Computed values

compound	case	method	remark	result
pristine ruthenium (0001) substrate	surface Ru atom (bonded to 9 Ru, and to O of the adsorbate; level with the adsorbate-free surface's top heavy atom) beside reacted MoOCl4 (split into ClMoO (on Ru) and 3 × Cl (on Ru)), θ = 0.99 nm⁻²	PBEsol ΔSCF on r2SCAN+rVV10 geometries	its lab check passed, but had no case like this; other products may be lower	Ru 3d5/2 BE (vs. E_F, one-point calibration to experiment) 279.95 eV; Ru 3d5/2 chemical shift referenced to the substrate's own Ru 3d5/2 line -0.04 eV
bare RuAl (110) substrate	surface Ru atom (bonded to 6 Al and 4 Ru, and to I of the adsorbate; 0.1 Å above the adsorbate-free surface's top heavy atom; one of 2 alike) beside intact adsorbed HI, θ = 1.00 nm⁻²	PBEsol ΔSCF on r2SCAN+rVV10 geometries	its lab check passed, but had no case like this; its calibration, in a metal, may not carry over; at best metastable, as a reacted form is lower	Ru 3d5/2 BE (vs. E_F, one-point calibration to experiment) 278.66 eV